| Crystal | Symmetry | System | Functional | Remark | Result |
|---|---|---|---|---|---|
| YGaN2 | P4/mmm | - | DFT (PBE) | - | volume per atom 12.9 Å³ per atom |
| Si2GeO6 | C2 | -0.75% uniaxial strain along [100] | DFT (PBE) | - | electron band mass 0.54 m_e |
| CdFeOS | R3m | -1% uniaxial strain parallel to [0001] | DFT (PBEsol) | doubtful: the average over energy may be far from the value at the Fermi level itself, and can even change the other way | average DOS within approximately ±0.2 eV of the Fermi level 0.698 states/eV per atom |
| GeSi$_{2}$N$_{4}$ | Pm | - | HSE06@PBE | - | calculated smallest direct gap 5.387 eV |